Simulation summary

HSE06 hybrid DFT gives Al3 N6 Sc2 Y1 in C2/m a calculated band gap E$_g$ of 1.83 eV.
DFT (PBE) predicts that Sc2Ti2O7 in C2/m (-0.75% biaxial strain in the (010) plane) has a calculated lowest direct band-gap energy E$_{dir}$ of 3.800 eV.
DFT (PBE) predicts that Hf2 O8 Ti1 Zr1 in Pmm2 has a distance from Ti to its farthest first-shell neighbor of 1.990 Å.
r2SCAN meta-GGA predicts that PdNiGe2 in Pmn21 has an electronic density of states near the Fermi level (within about 0.2 eV) of 0.303 states/eV per atom.
DFT (PBEsol) predicts that Cd2 Ga1 P4 Ta1 in Pmm2 (with the lattice vectors of Cd$_2$GaTaAs$_4$) has a lowest zone-centre optic mode frequency (negative when imaginary) of 54.39 cm-1.
MACE-MPA-0 (machine-learned potential) predicts that ordered Ni$_2$In$_{0.5}$Ga$_{0.5}$ in P$\bar{6}$m2 has a bulk modulus K of 148 GPa.
PET-OMat-S (machine-learned potential) gives FeCoNi in Imm2 (+3% uniaxial strain along [010]) an energy relative to the unstrained structure of -4.036 meV per atom and an axial stress under uniaxial loading (tensile positive) of 1.539 GPa.
PET-OMat-S (machine-learned potential) gives Al2 Ga1 N4 Sc1 in P3m1 a stiffness matrix element C44 of 69.06 GPa.